Simulation summary

Calculations on the (100) CaNiSb<sub>2</sub> surface (P4/nmm) (d<sub>slab</sub> = 10.8 Å) with LDA (remark: doubtful: it includes the strain energy of another functional's geometry) yield a surface energy σ of 0.93 J m⁻².

Calculations on the (100) Ni<sub>5</sub>Ge surface (C2/m) (d<sub>slab</sub> = 7.4 Å) with PBEsol yield a surface energy σ of 2.55 J m⁻².

Calculations on the (010) Ca<sub>2</sub>ZrSnS<sub>6</sub> surface (P2<sub>1</sub>/c) (d<sub>slab</sub> = 7.0 Å) with PBEsol yield a surface energy σ of 0.59 J m⁻².

With PET-OMAD-S (machine-learned potential), we obtain for the (101) rutile-type CaCl<sub>2</sub> surface (d<sub>slab</sub> = 13.9 Å) (remark: doubtful: the cells may differ in a second way, such as a distortion that only some of them made, so their differences needn't come from the stated change) a surface energy σ of 0.30 J m⁻².

With SCAN, we obtain for the (010) AcLaS<sub>4</sub> surface (Cm) (d<sub>slab</sub> = 10.3 Å) (remark: doubtful: it includes the strain energy of another functional's geometry) a surface energy σ of 0.62 J m⁻².

With PBEsol, we obtain for the (110) TiNbVIr surface (F-43m) (d<sub>slab</sub> = 10.9 Å) a surface energy σ of 2.70 J m⁻².

Calculations on the (100) K<sub>2</sub>TlBr<sub>3</sub> surface (Immm) (d<sub>slab</sub> = 9.3 Å) with SevenNet-0 (machine-learned potential) yield a surface energy σ of 0.16 J m⁻².

With r2SCAN+SOC, we obtain for the (110) NbO-type WN surface (d<sub>slab</sub> = 6.7 Å) a surface energy σ of 3.61 J m⁻².